| compound | case | method | remark | result |
|---|---|---|---|---|
| the reaction RhH(CO)4(g) → Rh(s) + 7/4 C(s) + 2 CO2(g) + 1/4 CH4(g) | - | optB88-vdW//rev-vdW-DF2 | this method missed its lab check, putting depositions too far uphill | electronic reaction energy -2.93 eV; reaction free energy with each gas at 1 bar (200 °C) -3.12 eV; reaction free energy with each gas at 1 bar (300 °C) -3.18 eV; reaction free energy with each gas at 1 bar (400 °C) -3.24 eV |
| hexagonal GaN (P63mc) with Ge substituting for 2.78% of the N atoms (1.2×10²¹ cm⁻³) | neutral dopants in a periodic supercell, undoped r2SCAN lattice parameters, without SOC | TASK on r2SCAN geometries | not checked against measurements; one dopant per cell can't show mixed charge states | number of free carriers per dopant in the host's bands 0.00 |
| bare (0001) face of ruthenium | trihydrido(trimethylamine)aluminium adsorbed, A = 1.01 nm², P = 10 Pa | transition-state theory on rev-vdW-DF2//r2SCAN+rVV10 | this method missed its lab check on desorption | log10 of the equilibrium fractional coverage by the intact molecule, ignoring reactions (250 °C) 0.0 |
| alpha-alumina | Zr diffusing interstitially, path: the lowest for long-range travel along one line, charge +2 | PBEsol | not checked against measurements | migration barrier 2.64 eV |